r²SCAN run on LaZn3As3 (R-3) finished: elastic constant (C15) = -7.1 GPa